crystal; space group; case; functional; remark; result
orthorhombic InGa7Sb8; Pmm2, no. 25; neutral antimony vacancy (site 6 of 6), 32-atom supercell, referenced to the pure elements; HSE06 hybrid DFT; doubtful: it includes the strain energy of another functional's geometry; formation energy 3.30 eV
monoclinic Ga4TeS3; Cm, no. 8; sheet, 1L nanosheet; HISS+SOC; doubtful; EA 3.32 eV
cubic ZrAuIn; F-43m, no. 216; -; r2SCANh; -; calculated energy band gap 0.92 eV
tetragonal V3Te2; I4/mmm, no. 139; sheet, 3 layers thick; DFT-LDA; -; E_vac − EF 4.12 eV
rhombohedral RbYIn2Cl6; R3, no. 146; neutral yttrium self-interstitial, 30 atoms per supercell; HSE06 hybrid DFT; -; "calculated maximum gap around the Fermi energy 2.043 eV; calculated energy of the lowest unoccupied state relative to the highest occupied state 0.883 eV; net magnetic moment of the simulation cell (spin only) 1 μ_B; largest local spin magnetic moment μ_spin 0.255 μ_B"
rhombohedral GeTe; R-3m, no. 166; -; MS1; -; density of electronic states g(E) within roughly 0.2 eV on either side of the Fermi level 0.055 states/eV per atom
tetragonal YTaCo4B4; P4/mmm, no. 123; neutral boron vacancy (4-fold site), 40 atoms per supercell; r2SCAN meta-GGA; -; density of electronic states g(E) within roughly 0.4 eV on either side of the Fermi level 0.546 states/eV per atom
trigonal RbGeO6I(11-20); P312, no. 149; t_film = 10.1 Å; MGGAC; -; calculated direct gap Eg,dir 2.080 eV
Cd2SSe; Cm; neutral Cd vacancy (site 3 of 4), 32-atom cell, from the pure elements; r2SCAN+SOC; doubtful: it includes the strain energy of another functional's geometry; formation energy 4.13 eV
orthorhombic MgSiN2; Pna2_1, no. 33; fluorine substituting for nitrogen (site 2 of 2), 1 out of 16; HSE06 hybrid DFT; -; "unit cell dimension a 5.250 Å; unit-cell parameter b 6.472 Å; c 5.045 Å; average distance from the dopant site to its 2 nearest neighbors 1.874 Å; relative change in volume per atom 1.303 %"
La4PdNi; P4/mcc; neutral La interstitial, 24-atom cell, from the pure elements; HSE06 hybrid DFT; doubtful: it includes the strain energy of another functional's geometry; formation energy 1.93 eV
tetragonal MgZn4Te5; I-4m2, no. 119; antimony substituting for tellurium (site 1 of 3), 1 out of 25; PBEsol+D3; -; "calculated maximum gap around the Fermi energy 1.356 eV; calculated energy of the lowest unoccupied state relative to the highest occupied state 0.000 eV"